Calculated properties

formula	symmetry	system	functional	plasma frequency of the conduction electrons [eV]
PtZnSi	Pnma	-	r2SCAN, from the optical spectrum	7.08
LiBaBiTe	P4/nmm	-	r2SCAN+rVV10, from the optical spectrum	4.44
HfRh2Cd	Fm-3m	wavelength: 633, thickness: 10	PBEsol, from the optical spectrum	3.31
LiMg2Pt2Ge2	P-4m2	wavelength: 633, thickness: 10	PBEsol, from the optical spectrum	6.39
BaGa3Sn	I4mm	-	r2SCAN, from the optical spectrum	4.81
CaCuI	P-3m1	-	r2SCAN+rVV10, from the optical spectrum	2.99
Ti2CdC	P63/mmc	wavelength: 800, thickness: 10	PBEsol, from the optical spectrum	4.07
ordered CuTe0.75Se0.25	Pmm2	-	r2SCAN+rVV10, from the optical spectrum	4.38
Li2CaC6P	P3m1	-	r2SCAN+rVV10, from the optical spectrum	4.08
Li7Lu2Ir3	P4/mmm	wavelength: 633, thickness: 10	PBEsol, from the optical spectrum	4.71
Th3Ru	C2/m	-	r2SCAN, from the optical spectrum	3.95
Ca2InS3	I4/mmm	-	r2SCAN+rVV10, from the optical spectrum	3.45
Sr2Ru2Ge	Immm	-	r2SCAN, from the optical spectrum	3.96
Ti2Al7C	R-3m	wavelength: 633, thickness: 10	PBEsol, from the optical spectrum	6.26
Nb2SeS3	P-3m1	-	r2SCAN, from the optical spectrum	3.35
SrIn4	I4/mmm	-	r2SCAN, from the optical spectrum	4.23
Ir6GeP2	P-3m1	-	r2SCAN, from the optical spectrum	7.13
BeTeCl2	I-4m2	-	r2SCAN+rVV10, from the optical spectrum	5.23
AuGa	P213	-	r2SCAN, from the optical spectrum	8.29
MgPtGe	F-43m	wavelength: 633, thickness: 10	PBEsol, from the optical spectrum	7.09
LiIr2Zn2	R-3m	wavelength: 517, thickness: 10	r2SCAN+rVV10, from the optical spectrum	5.27
Ca2Cu6As5	I4/mmm	-	r2SCAN, from the optical spectrum	3.30
CaY2Te2Se	Immm	-	r2SCAN+rVV10, from the optical spectrum	4.18
LuPt2Al2	I4/mmm	-	r2SCAN, from the optical spectrum	6.42